DFT results

* bare Si0.5Ge0.5(100), with buckled dimers (p(2×2)), one impact of a neutral 35 eV Ar atom, incident along the normal, aimed at a point 0.1 Å from the highest Si atom, on a line that passes 0.10 Å from Si 0.9 Å below the top and 1.97 Å from Ge 3.1 Å below the top, slab at 0 K, depths below the host's highest atom, negative above it: r2SCAN molecular dynamics (remark: the slab is thin for this impact; one trajectory, not a mean) depth of the projectile (at 38.6 fs) 0.05 Å, depth of the projectile (at 62.6 fs) 0.08 Å, depth of the projectile (at 111.4 fs) -0.41 Å, depth of the projectile (at 156.4 fs) -1.19 Å, depth of the projectile (at 204.4 fs) -2.32 Å, depth of the projectile (at 246.4 fs) -3.45 Å
* F- and NH-containing amorphous Si3N4 after atomic rearrangement, one impact of a neutral 5 eV O atom, vertical incidence, aimed 0.1 Å from the highest Si, line passing 0.69 Å from an F at z = +0.6 Å and 0.10 Å from an Si at z = −0.8 Å (z up from the top), slab 0 K, depth below the host's top atom, negative above: r2SCAN molecular dynamics (remark: one trajectory, not a mean; a learned potential made the glass) depth of the projectile (at 67.2 fs) -0.09 Å, depth of the projectile (at 70.2 fs) -0.03 Å, depth of the projectile (at 121.2 fs) -0.46 Å, depth of the projectile (at 143.7 fs) -0.31 Å, depth of the projectile (at 181.2 fs) -0.10 Å, depth of the projectile (at 257.7 fs) -0.08 Å
* aminated monoclinic HfO2(001), with 3.8 bridging NH2 and 3.8 bridging OH per nm², after adding 3.8 HF per nm², one impact of a neutral 25 eV Ar atom, incident along the normal, on a line that passes 0.12 Å from F 0.3 Å above the top and 1.94 Å from Hf 0.8 Å below the top, slab at 0 K, depths below the host's highest atom, negative above it: r2SCAN molecular dynamics (remark: one trajectory, not a mean) depth of the projectile (at 1.2 fs) -3.82 Å, depth of the projectile (at 7.1 fs) -3.17 Å, depth of the projectile (at 13 fs) -2.52 Å, depth of the projectile (at 19 fs) -1.90 Å, depth of the projectile (at 22.7 fs) -1.57 Å, depth of the projectile (at 29.2 fs) -1.22 Å
* clean TiN(100) surface, one impact of a neutral 50 eV Ar atom, incident at 75° from the normal, on a line that passes 1.24 Å from N at the top and 1.97 Å from Ti 0.2 Å below the top, slab at 0 K, depths below the host's highest atom, negative above it: r2SCAN molecular dynamics (remark: one trajectory, not a mean) depth of the projectile (at 153.2 fs) -4.28 Å